formula; space group; system; functional; remark; result
orthorhombic SnCu₂La₂; Cmmm, No. 65; -; DFT (PBEsol); -; "longitudinal wave speed cL in a polycrystal 3.629 km s⁻¹; speed of sound (shear waves, polycrystal) 1.810 km s⁻¹; Debye characteristic temperature from elastic data 212.0 K"
cubic AlTl₂LiCl₆; Fm3̄m, No. 225; -; DFT-LDA; -; ΔEf -1.55 eV atom⁻¹
Y2Tl2TeS3; Cm; -; DFT-LDA; -; orientationally averaged effective hole mass (harmonic average) 0.532 m_e
trigonal In₂Pd₃; P3̄m1, No. 164; -; HSE06 hybrid DFT; -; calculated VBM–CBM gap 0.00 eV
monoclinic TiHf₃O₈; C2/m, No. 12; -; r2SCAN+rVV10; -; calculated min. direct gap 3.003 eV
RuPt2Al4; R-3m; -1% uniaxial strain along [0001]; HSE12s+SOC; -; calculated VBM–CBM gap 0.00 eV
monoclinic Ag₂BeIBr₃; Cm, No. 8; -; rSCAN; doubtful; orientationally averaged effective hole mass (harmonic average) 1.313 m_e
rhombohedral Cu₅Rh; R32, No. 155; -; r2SCAN meta-GGA; -; "a 4.437 Å; c-axis length 12.63 Å; theoretical density 9.732 g/cm3; ⟨dNN⟩ 2.553 Å"
monoclinic InSbSe; Pm, No. 6; -; HSE06+D3(BJ); -; average volume per atom 31.4 Å³/atom
cubic SnHgMg₂; Fm3̄m, No. 225; -; PET-MAD-S 1.6 (machine-learned potential); -; lowest optical phonon frequency at Γ (imaginary shown as negative) 66.20 cm⁻¹
cubic AcSCl; F4̄3m, No. 216; +1% equibiaxial strain in (111); r2SCAN meta-GGA; -; "strain-induced change in total energy 1.319 meV/atom; mean in-plane normal stress in the tension-positive convention 0.717 GPa"
Zr2RuSi2; Immm; +1% uniaxial strain along [001]; r2SCAN+SOC; -; average volume per atom 16.8 Å³/atom
Ba2SrIn; P4mm; -; DFT (PBEsol); -; "DOS within ~0.2 eV of EF 1.220 states/eV per atom; Fermi-surface average of vF 2.617 10⁵ m/s; polycrystalline shear modulus in the Voigt-Reuss-Hill approximation 9.43 GPa; Young's modulus (Voigt–Reuss–Hill average) 23.21 GPa; elastic stiffness coefficient c11 28.64 GPa; elastic stiffness coefficient c12 6.45 GPa"
orthorhombic SnSc₂N₃; Immm, No. 71; -; HSE06 hybrid DFT; -; lowest optical phonon frequency at Γ (imaginary shown as negative) 63.34 cm⁻¹
IrNiSb; P4/nmm; -; HSEsol; -; calculated VBM–CBM gap 0.00 eV
CaTl2I4; C2/m; -3.6% uniaxial strain along [010]; evGW0@PBEsol; -; calculated min. direct gap 4.152 eV
monoclinic PdTeSe₄; P2/m, No. 10; -; HSE06 hybrid DFT; -; calculated VBM–CBM gap 0.00 eV
Hf2TaWS4Se4; C2/m; -; HSE06+D3(BJ); -; DOS within ~0.4 eV of EF 0.336 states/eV per atom
HfZr3Ge4; Cm; -; PET-OMAD-S (machine-learned potential); -; average volume per atom 18.2 Å³/atom
orthorhombic AlIn₄P₄Sb; Imm2, No. 44; -; HSE06 hybrid DFT; without LO-TO splitting; top zone-centre optical mode 400 cm⁻¹
trigonal Zn₅Mg₃S₇Se; P3m1, No. 156; -; DFT (PBEsol); -; "elastic stiffness coefficient c13 43.05 GPa; elastic stiffness coefficient c33 120.7 GPa; elastic stiffness coefficient c44 20.10 GPa; Poisson's ratio νH in the Hill approximation 0.334; longitudinal wave speed cL in a polycrystal 5.377 km s⁻¹; speed of sound (shear waves, polycrystal) 2.687 km s⁻¹"
tetragonal SnNi₈; I4/mmm, No. 139; -1.5% equibiaxial strain in (001); HSE03; -; total magnetic moment per atom 0.60 Bohr magnetons per atom
CsRb2LaI6; R3; -; DFT (PBEsol); -; average volume per atom 54.1 Å³/atom
trigonal GaIn₂As₂Sb; P3̄m1, No. 164; -; DFT (PBEsol); -; ΔEf -0.02 eV atom⁻¹
rhombohedral MgHg₄S₅; R3m, No. 160; -; HISS; -; calculated VBM–CBM gap 1.17 eV
monoclinic AgCuBaO₂; C2/c, No. 15; -; HSE06 hybrid DFT; -; ΔEf -1.29 eV atom⁻¹
tetragonal SnPdRh₂; I4/mmm, No. 139; -; DFT (PBEsol); -; average volume per atom 15.2 Å³/atom
rhombohedral BiCa₃Ba₃Sb₂H₃; R32, No. 155; -; AM05; -; calculated VBM–CBM gap 0.74 eV
orthorhombic AlTaB; Cmcm, No. 63; -; DFT (PBEsol); -; electron-phonon resistivity at 300 K 16.9 μΩ·cm
chalcopyrite cadmium silicon diarsenide; I4̄2d, No. 122; -; HSE06 hybrid DFT; -; lowest optical phonon frequency at Γ (imaginary shown as negative) 52.63 cm⁻¹
rhombohedral Ti₄S₇Te; R3m, No. 160; -; HSE06 hybrid DFT; -; effective mass of electrons 1.88 m_e
tetragonal Ag₄NiCo; P4/mmm, No. 123; -; r2SCAN meta-GGA; -; "DOS within ~0.2 eV of EF 0.604 states/eV per atom; spin polarisation near the Fermi level -44.22 %; maximum spin magnetic moment on a single atom 2.099 Bohr magnetons"